{"compound": "PbC2O4·2H2O", "space_group": "Pnma", "method": "r2SCAN+rVV10", "average Bader volume per Pb atom [Å³]": 20.7, "average Bader volume per H atom [Å³]": 2.3, "average Bader volume per C atom [Å³]": 4.6, "average Bader volume per O atom [Å³]": 16.0}
{"compound": "Zn8Rh2Mg", "space_group": "C2/m", "method": "r²SCAN", "average Bader volume per Mg atom [Å³]": 6.2, "average Bader volume per Rh atom [Å³]": 18.7, "average Bader volume per Zn atom [Å³]": 14.7}
{"compound": "C30H28N2O4", "space_group": "P-1", "method": "r2SCAN+rVV10", "average Bader volume per C atom [Å³]": 9.4, "average Bader volume per H atom [Å³]": 6.5, "average Bader volume per O atom [Å³]": 18.3, "average Bader volume per N atom [Å³]": 10.5}
{"compound": "Pd5SrSi2", "space_group": "Immm", "method": "r²SCAN", "average Bader volume per Sr atom [Å³]": 17.9, "average Bader volume per Pd atom [Å³]": 18.9, "average Bader volume per Si atom [Å³]": 12.5}
{"compound": "IrBrF2", "space_group": "C2/m", "method": "r2SCAN+rVV10", "average Bader volume per Ir atom [Å³]": 15.3, "average Bader volume per Br atom [Å³]": 27.2, "average Bader volume per F atom [Å³]": 13.4}
{"compound": "AlBa", "space_group": "R-3m", "method": "r2SCAN+rVV10", "average Bader volume per Ba atom [Å³]": 51.8, "average Bader volume per Al atom [Å³]": 31.9}
{"compound": "CsNF6", "space_group": "R-3m", "method": "r²SCAN", "average Bader volume per Cs atom [Å³]": 35.6, "average Bader volume per N atom [Å³]": 3.7, "average Bader volume per F atom [Å³]": 14.2}
{"compound": "In2Cu2PdIrTi2", "space_group": "P-4m2", "method": "r²SCAN", "average Bader volume per Ti atom [Å³]": 10.3, "average Bader volume per Ir atom [Å³]": 22.8, "average Bader volume per Pd atom [Å³]": 20.1, "average Bader volume per Cu atom [Å³]": 14.2, "average Bader volume per In atom [Å³]": 16.4}